{"compound": "Si(100)-(2×1), with one Cl on each dimer atom", "system": "etch step Cl2(g) → Cl (held as an anion, near the surface but with no covalent bond to it) + Cl (on the site's own Si and its neighbour Si), with the surface's Si-Si parted (the first reaction of Cl2 near the Si-Si back bond of (*Si)2(*SiCl)SiCl), 1.18 nm² cell", "method": "transition-state theory on RPBE//r2SCAN+rVV10", "remark": "r2SCAN+rVV10 missed its lab check on barriers; another bond may react more easily", "log10 r (r in s⁻¹ per free site) from the gas phase at 1 Torr, 25 °C": -20.2, "log10 r (r in s⁻¹ per free site) from the gas phase at 1 Torr, 250 °C": -10.5, "log10 r (r in s⁻¹ per free site) from the gas phase at 1 Torr, 600 °C": -5.2}
{"compound": "SiO2 (amorphous, OH surface density 4.1/nm²)", "system": "etch step (*O)2Si(OH)2 + H2O(g) → (*O)Si(OH)3 + *OH (H2O breaking the Si-O back bond, with a neighbouring group of the surface as the proton's relay; once the site has reacted with 1 H2O), scission of the 1.64 Å bond at the Si with starting Si-O bonds of 1.62, 1.63, 1.63 and 1.64 Å, in-plane cell area 1.45 nm²", "method": "transition-state theory on r2SCAN+rVV10", "remark": "this method missed its lab check on barriers; one patch of a glass that a learned potential made; one site of one small amorphous model; the surface is metastable, as it has a lower form", "log₁₀ of the barrier-crossing rate (s⁻¹ per free site) from the gas phase at 250 °C and 1 Torr": -11.7, "log₁₀ of the barrier-crossing rate (s⁻¹ per free site) from the gas phase at 600 °C and 1 Torr": -5.9, "log10 k (k in s⁻¹, reaction from the adsorbed state, 25 °C)": -23.9, "log10 k (k in s⁻¹, reaction from the adsorbed state, 250 °C)": -7.9, "log10 k (k in s⁻¹, reaction from the adsorbed state, 600 °C)": 0.5}